formula, case, functional, remark, result
amorphous Al2O3 with 7.2 OH per nm², "reaction O-H* + GaMe3 → O-GaMe2* + CH4 (GaMe3 = trimethylgallium), 1.11 nm² cell, gas at 10 Pa", transition-state theory on ωB97M-V//r2SCAN+rVV10, r2SCAN+rVV10 missed its lab check on sticking probabilities; includes a surface proton's move; one patch of a glass that a learned potential made; the slab has a lower form, "log10 of the net turnover frequency in s⁻¹ at 150 °C, neglecting competing reactions 4.4; log10 of the net turnover frequency in s⁻¹ at 250 °C, neglecting competing reactions 4.3; log10 of the net turnover frequency in s⁻¹ at 350 °C, neglecting competing reactions 4.1; log10 of the net turnover frequency in s⁻¹ at 450 °C, neglecting competing reactions 3.7"
a-Si₃N₄ with 4.3 NH₂/nm² and 4.3 NH/nm², "reaction N-H* + Hf(MeCp)2Me2 → N-Hf(MeCp)Me2* + MeCpH (Hf(MeCp)2Me2 = dimethylbis(methylcyclopentadienyl)hafnium), in-plane cell area 2.33 nm², pressure of the gas 10 Pa", transition-state theory on r2SCAN+rVV10, this method missed its lab check on sticking probabilities; its edge-sharing tetrahedra may be unusually reactive; one patch of a glass that a learned potential made; the slab has a lower form; with estimated vibrations, "log10 of the net turnover frequency in s⁻¹ at 150 °C, neglecting competing reactions -15.4; log10 of the net turnover frequency in s⁻¹ at 250 °C, neglecting competing reactions -13.1; log10 of the net turnover frequency in s⁻¹ at 350 °C, neglecting competing reactions -11.5; log10 of the net turnover frequency in s⁻¹ at 450 °C, neglecting competing reactions -10.3"
a-HfO₂ with an OH site density of 6.7 sites/nm², "reaction O-H* + HfCp2Cl2 → O-Hf(C5H5)2Cl* + HCl (HfCp2Cl2 = dichlorobis(cyclopentadienyl)hafnium) at a full inhibitor layer of bis(dimethylamino)dimethylsilane (bound by SiMe2(NMe2)2 + H* → SiC4H12N* + C2H7N; 1.7 per nm²), in-plane cell area 1.19 nm², pressure of the gas 10 Pa", transition-state theory on rev-vdW-DF2//r2SCAN+rVV10, "not checked against measurements; from a constrained structure, not a true saddle; one patch of a glass that a learned potential made; with estimated vibrations", "log10 of the net turnover frequency in s⁻¹ at 150 °C, neglecting competing reactions -15.2; log10 of the net turnover frequency in s⁻¹ at 250 °C, neglecting competing reactions -12.0; log10 of the net turnover frequency in s⁻¹ at 350 °C, neglecting competing reactions -9.9"
clean TiN(100) surface, "reaction [C5H4N]* + Ru(chd)(CO)3 → [C5H4N]Ru(chd)(CO)2* + CO (Ru(chd)(CO)3 = tricarbonyl(1,3-cyclohexadiene)ruthenium) at a full inhibitor layer of pyridine (bound by pyridine → C5H4N* + ½ H2; 4.5 per nm²), less one molecule per cell,, in-plane cell area 1.78 nm², pressure of the gas 10 Pa", transition-state theory on rev-vdW-DF2//r2SCAN+rVV10, "not checked against measurements; a by-product's leaving isn't counted; a spectator ligand has slipped on or left its metal; from a constrained structure, not a true saddle; other bonds change too; with estimated vibrations", "log10 of the net turnover frequency in s⁻¹ at 150 °C, neglecting competing reactions -31.9; log10 of the net turnover frequency in s⁻¹ at 250 °C, neglecting competing reactions -26.4; log10 of the net turnover frequency in s⁻¹ at 350 °C, neglecting competing reactions -22.6"
bare Ru(0001) slab, "reaction C4H7O* + H2O → butanal + OH* at a full inhibitor layer of butanal (bound by butanal → C4H7O* + ½ H2; 3.8 per nm²), in-plane cell area 1.57 nm², pressure of the gas 10 Pa", transition-state theory on r2SCAN+rVV10, this method missed its lab check on layers' densities and losses; includes a rearrangement of the surface; the loss may only thin the layer, "log10 of the net turnover frequency in s⁻¹ at 150 °C, neglecting competing reactions -1.6; log10 of the net turnover frequency in s⁻¹ at 250 °C, neglecting competing reactions -0.1; log10 of the net turnover frequency in s⁻¹ at 350 °C, neglecting competing reactions 0.5; log10 of the net turnover frequency in s⁻¹ at 450 °C, neglecting competing reactions 0.6"
amorphous SiO2 with 4.1 OH per nm², "reaction O-[C5H13O2Si]* + HfCp(NMe2)3 → O-Hf(C5H5)(NMe2)2* + [C5H13O2Si]NMe2 (HfCp(NMe2)3 = (cyclopentadienyl)tris(dimethylamido)hafnium) at a full inhibitor layer of trimethoxy(propyl)silane (bound by Si(nPr)(OMe)3 + H* → SiC5H13O2* + CH4O; 2.8 per nm²), 1.45 nm² cell, gas at 10 Pa", transition-state theory on rev-vdW-DF2//r2SCAN+rVV10, "not checked against measurements; from a constrained structure, not a true saddle; one patch of a glass that a learned potential made; the final products' energy is unknown; the slab has a lower form; with estimated vibrations", "log10 of the net turnover frequency in s⁻¹ at 150 °C, neglecting competing reactions -53.7; log10 of the net turnover frequency in s⁻¹ at 250 °C, neglecting competing reactions -44.4; log10 of the net turnover frequency in s⁻¹ at 350 °C, neglecting competing reactions -38.1"
bare Cu(111) slab, "reaction SiH3(NiPr2) → C6H16NSi* + H* (by C-H scission; SiH3(NiPr2) = (diisopropylamino)silane), in-plane cell area 0.88 nm², pressure of the gas 10 Pa", transition-state theory on rev-vdW-DF2//r2SCAN+rVV10, this method missed its lab check on sticking probabilities; assumes that the H is carried off; with estimated vibrations, "log10 of the net turnover frequency in s⁻¹ at 150 °C, neglecting competing reactions -4.4; log10 of the net turnover frequency in s⁻¹ at 250 °C, neglecting competing reactions -3.8; log10 of the net turnover frequency in s⁻¹ at 350 °C, neglecting competing reactions -3.4; log10 of the net turnover frequency in s⁻¹ at 450 °C, neglecting competing reactions -3.0"
bare Mo(110) slab, "reaction Mo(NtBu)2(NMe2)2 → Mo(NtBu)2(NMe2)* + NMe2* (Mo(NtBu)2(NMe2)2 = bis(tert-butylimido)bis(dimethylamido)molybdenum) at a full inhibitor layer of butanal (bound by butanal → C4H7O* + ½ H2; 5.9 per nm²), in-plane cell area 1.54 nm², pressure of the gas 10 Pa", transition-state theory on rev-vdW-DF2//r2SCAN+rVV10, "not checked against measurements; a structure isn't fully relaxed; from a constrained structure, not a true saddle; the final products' energy is unknown; with estimated vibrations", "log10 of the net turnover frequency in s⁻¹ at 150 °C, neglecting competing reactions -63.1; log10 of the net turnover frequency in s⁻¹ at 250 °C, neglecting competing reactions -52.4; log10 of the net turnover frequency in s⁻¹ at 350 °C, neglecting competing reactions -45.2"
"Si0.5Ge0.5(100), with OH on each dimer's Si and H on its Ge, on alternate sides of the row", "reaction Ge-H* + BuSH → Ge-SBu* + H2 (BuSH = butanethiol), 1.22 nm² cell, gas at 10 Pa", transition-state theory on optB88-vdW//r2SCAN+rVV10, r2SCAN+rVV10 missed its lab check on sticking probabilities; one random arrangement of the alloy; with estimated vibrations, "log10 of the net turnover frequency in s⁻¹ at 150 °C, neglecting competing reactions -10.0; log10 of the net turnover frequency in s⁻¹ at 250 °C, neglecting competing reactions -8.3; log10 of the net turnover frequency in s⁻¹ at 350 °C, neglecting competing reactions -7.1; log10 of the net turnover frequency in s⁻¹ at 450 °C, neglecting competing reactions -6.2"
"Si(100)-(2×1), with one H on each dimer atom", "reaction Si2H6 → SiH2(SiH3)* + H* (opening one of the surface's Si-Si bonds), 1.18 nm² cell, gas at 10 Pa", transition-state theory on rev-vdW-DF2//r2SCAN+rVV10, this method missed its lab check on sticking probabilities; with estimated vibrations, "log10 of the net turnover frequency in s⁻¹ at 150 °C, neglecting competing reactions -20.6; log10 of the net turnover frequency in s⁻¹ at 250 °C, neglecting competing reactions -16.4; log10 of the net turnover frequency in s⁻¹ at 350 °C, neglecting competing reactions -13.5; log10 of the net turnover frequency in s⁻¹ at 450 °C, neglecting competing reactions -11.4"
a-Ta₂O₅ with an OH site density of 4.7 sites/nm², "reaction O-H* + Hf(MeCp)2Me2 → O-Hf(MeCp)2Me* + CH4 (Hf(MeCp)2Me2 = dimethylbis(methylcyclopentadienyl)hafnium), in-plane cell area 1.27 nm², pressure of the gas 10 Pa", transition-state theory on optB88-vdW//r2SCAN+rVV10, r2SCAN+rVV10 missed its lab check on sticking probabilities; one patch of a glass that a learned potential made; the saddle covers only part of the step; the slab has a lower form, "log10 of the net turnover frequency in s⁻¹ at 150 °C, neglecting competing reactions 4.1; log10 of the net turnover frequency in s⁻¹ at 250 °C, neglecting competing reactions 4.1; log10 of the net turnover frequency in s⁻¹ at 350 °C, neglecting competing reactions 4.0; log10 of the net turnover frequency in s⁻¹ at 450 °C, neglecting competing reactions 4.0"
a-TiO₂ with an OH site density of 4.1 sites/nm², "reaction O-[C4H12NSi]* + Ru(EtCp)2 → O-Ru(EtCp)* + [C4H12NSi]EtCp* (Ru(EtCp)2 = bis(ethylcyclopentadienyl)ruthenium) at a full inhibitor layer of bis(dimethylamino)dimethylsilane (bound by SiMe2(NMe2)2 + H* → SiC4H12N* + C2H7N; 2.0 per nm²), in-plane cell area 1.46 nm², pressure of the gas 10 Pa", transition-state theory on HSE06-D3(BJ)//r2SCAN+rVV10, "not checked against measurements; one patch of a glass that a learned potential made; the product can fall back, so it assumes a further step that takes 1 s; with estimated vibrations", "log10 of the net turnover frequency in s⁻¹ at 150 °C, neglecting competing reactions -37.8; log10 of the net turnover frequency in s⁻¹ at 250 °C, neglecting competing reactions -33.4; log10 of the net turnover frequency in s⁻¹ at 350 °C, neglecting competing reactions -30.4"
bare W(110), "reaction Mo(NtBu)2(NMe2)2 → Mo(NtBu)(NMe2)2* + NtBu* (Mo(NtBu)2(NMe2)2 = bis(tert-butylimido)bis(dimethylamido)molybdenum) at a full inhibitor layer of butylphosphonic acid (bound by BuPO3H2 → PC4H10O3* + ½ H2; 5.4 per nm²), less one molecule per cell,, 1.48 nm² cell, gas at 10 Pa", transition-state theory on rev-vdW-DF2//r2SCAN+rVV10, "not checked against measurements; a surface atom is drawn up, over an unknown barrier; from a constrained structure, not a true saddle; the final products' energy is unknown; the reference layer relaxed to a lower form; the top may be a constrained point on the way into the layer; with estimated vibrations", "log10 of the net turnover frequency in s⁻¹ at 150 °C, neglecting competing reactions -110.4; log10 of the net turnover frequency in s⁻¹ at 250 °C, neglecting competing reactions -90.6; log10 of the net turnover frequency in s⁻¹ at 350 °C, neglecting competing reactions -77.1"